Calculated properties

We ran a collision-limit estimate on ωB97M(2)//PBE0-D3(BJ) on the gas-phase reaction Zr(OH) → Zr + OH (remark: not checked against measurements; spin-orbit coupling is treated only roughly; a ground state's spin is unsure) and found that its log10 of an upper bound on the high-pressure rate constant in s⁻¹ at 200 °C is -40.2, its log10 of an upper bound on the high-pressure rate constant in s⁻¹ at 300 °C is -30.4 and its log10 of an upper bound on the high-pressure rate constant in s⁻¹ at 400 °C is -23.6. We ran ωB97M-V//PBE0-D3(BJ) on the gas-phase reaction SiMe3(NC4H8) + HF → SiMe3F + pyrrolidine (NC4H8: pyrrolidino) (remark: not checked against measurements; the barrier from the reactants' complex may be much higher) and found that its enthalpy of activation at 298 K (one step, relative to separated reactants) is 5.9 kJ mol⁻¹, its one-step Gibbs free energy barrier at 298 K and 1 bar relative to the separated reactants is 52 kJ mol⁻¹, its one-step Gibbs free energy barrier at 500 K and 1 bar relative to the separated reactants is 84 kJ mol⁻¹ and its one-step Gibbs free energy barrier at 700 K and 1 bar relative to the separated reactants is 117 kJ mol⁻¹. We ran DFT (PBEsol) on the band of the antisymmetric Si-H stretch of SiH3 bonded to Si (2 modes per cell) at the reacting site after the step SiH4(g) → SiH3* + H* (at two neighbouring top atoms (bare Si and bare Si)) on Si(111) slab with H atoms on the remaining surface sites (in-plane cell area of 1.2 nm²) (remark: the product may have lower forms) and found that its average bond length for the stretching mode is 1.499 Å. When the reaction Ni(C2H4)(CO)(g) → Ni(C2H4)(g) + CO(g) is calculated with ωB97M-V//ωB97X-D3(BJ) (remark: not checked against measurements), the dissociation energy at 0 K is 1.80 eV. When aqueous [InCl5(H2O)]²⁻ (octahedral, singlet) is calculated with ωB97M-V/SMD//B3LYP-D4 with no outer waters, the ε_HOMO is -9.275 eV, the ε_LUMO (orbital may be diffuse) is 0.278 eV, the solvation energy ΔE_solv in implicit solvent is -701.1 kJ mol⁻¹ and the dipole moment μ about the centre of mass is 6.62 D. When a free-standing (-101) film of 8 cation layers cut from monoclinic (P21/c) HfO2 (with 1 HF taken up on each face per 35 Å² cell) is calculated with HSE06 on r2SCAN+rVV10 geometries (remark: not checked against measurements; sensitive to the arrangement of H; the k-mesh can miss a band edge), the IP (average of both sides) is 8.46 eV, the electron affinity averaged over both surfaces is 2.66 eV and the computed bandgap (counting any surface states) is 5.8 eV. We ran B2GP-PLYP-D3(BJ)//ωB97X-D3(BJ) on dissociative ionization of gaseous RhF by electron impact to give Rh + F⁺ + 2 e⁻ (remark: not checked against measurements; a ground state's spin is unsure; an atom's spin-orbit lowering may be too small) and found that its thermochemical threshold at 0 K is 21.27 eV. When a Ga atom (bonded to 4 O and 1 H; to 5 O without the defect; 1.91 Å from the defect) at an O vacancy holding one H (charge -1; as H on metal; the missing O was bonded to 2 In, 1 Ga and 1 Zn; nearest metals Zn at 1.9 Å, Ga at 2.0 Å, In at 2.1 Å, In at 2.4 Å and Ga at 3.4 Å) in amorphous phase of In-Ga-Zn-O with 3:1:2 cation stoichiometry is calculated with HSE06 on r2SCAN geometries (remark: such values missed their lab check; a learned potential made the glass; it may ionize in a larger cell; metals trap two of the electrons, and in HSE06 such forms are almost never as stable as charge +1), the ⁷¹Ga quadrupolar coupling constant C_Q is 10.1 MHz.